DFT results

Y2Hg9Ge4F24 in P-1
functional: r²SCAN+D4
colour coordinate b*: 10
minimum ħω_p over polarizations: 0.00 eV
intermediate-to-maximum principal plasma frequency ratio: 1
fraction of incident solar radiation absorbed by a flat surface: 48 %
−ε1/ε2 at 633 nm: 1.00
reflectivity R(λ = 633 nm): 49 %

Al2WCN2 in P3m1, wavelength: 555, thickness: 200
functional: PBEsol
colour coordinate b*: -9
chroma C*: 9
fraction of incident solar radiation absorbed by a flat surface: 61 %
luminous transmittance in daylight (200 nm film): 6 %
width of the energy window where the principal components of Re ε differ in sign: 0.67 eV
difference in %R between polarizations (λ = 555 nm): 15 points

In8GeO8 in Fm-3m, wavelength: 633, thickness: 10
functional: PBEsol
colour coordinate b*: -15
chroma C*: 28
fraction of incident solar radiation absorbed by a flat surface: 67 %
luminous transmittance in daylight (10 nm film): 64 %
width of the energy window where the principal components of Re ε differ in sign: 0.00 eV
difference in %R between polarizations (λ = 633 nm): 0 points

Y4BiTe3 in Pm-3m, wavelength: 633, thickness: 10
functional: PBEsol
colour coordinate b*: -4
chroma C*: 5
fraction of incident solar radiation absorbed by a flat surface: 54 %
luminous transmittance in daylight (10 nm film): 52 %
width of the energy window where the principal components of Re ε differ in sign: 0.00 eV
difference in %R between polarizations (λ = 633 nm): 0 points